Computed values

compound	case	functional	remark	quadrupole coupling C_Q of ¹⁷O [MHz]	field-gradient asymmetry η
low-density a-InGaZnO4 model with ρ = 4.75 g·cm⁻³	O atom (bonded to 2 In, 1 Ga and 1 Zn; 2.95 Å from the defect) at an O vacancy holding one H (charge +1; as H on metal; the missing O was bonded to 2 In and 1 Ga; nearest metals Ga at 1.9 Å, In at 2.1 Å, In at 2.5 Å, Ga at 3.3 Å and In at 3.7 Å)	r2SCAN meta-GGA	such values missed their lab check; a learned potential made the glass	2.17	0.52